First-principles data

compound & symmetry & theory & remark & result \\
\hline
HgCN2 & R-3m & LDA & - & elastic stiffness constant C13 91.12 GPa; elastic stiffness constant C33 234.0 GPa; elastic stiffness constant C44 10.00 GPa; Hill-averaged Poisson ratio 0.421; longitudinal acoustic velocity (polycrystalline average) 4.088 km/s; shear sound speed (polycrystalline) 1.506 km/s \\
GaZr2C & #160 & r2SCAN & doubtful & resistivity ρ at 300 K 34 μΩ cm \\